Task: estimate the DFT-HSE06 result for Pd6TiY2 (P6/mmm, no. 191) (on the lattice of Y2TiCu6).
Answer: calculated E_gap 0.00 eV

Q: What does rev-vdW-DF2 give for TaAlSn2O6 (R-3, no. 148) (on the lattice of Ge2AlTaO6)?
A: The calculated E_gap is 1.45 eV.

Task: estimate the vdW-DF3-opt1 result for Ir3Si2 (P-3m1, no. 164) (+2% biaxial strain in the (0001) plane).
Answer: calculated E_gap 0.00 eV

Task: estimate the evGW0@r2SCAN result for Zn2Cd2Se3Te (C2, no. 5) (+0.5% biaxial strain in the (001) plane).
Answer: calculated E_gap 1.78 eV

Q: What does PBEsol+D3(BJ) give for PbH3Br (Cmc21, no. 36)?
A: The calculated E_gap is 2.42 eV.

Task: estimate the DFT-PBEsol result for Cu2Co5 (Immm, no. 71).
Answer: calculated E_gap 0.00 eV

Task: estimate the v2-sregTM result for In2Zr2C (R-3m, no. 166).
Answer: calculated E_gap 0.00 eV

Q: What does HISS+SOC give for Cu6Si (R-3m, no. 166)?
A: The calculated E_gap is 0.00 eV.

Q: What does WC give for MoSbF6 (R-3, no. 148) (on the lattice of MoBiF6)?
A: The calculated E_gap is 1.50 eV.

Task: estimate the r2SCAN-L result for Al4CuPt5 (P4/mmm, no. 123).
Answer: calculated E_gap 0.00 eV

Task: estimate the optB88-vdW result for SnAg2Ni5 (I4/mmm, no. 139).
Answer: calculated E_gap 0.00 eV

Q: What does DFT (LDA) give for RuCuAl4 (P4/mmm) (+1.5% biaxial strain in the (001) plane)?
A: The calculated E_gap is 0.00 eV.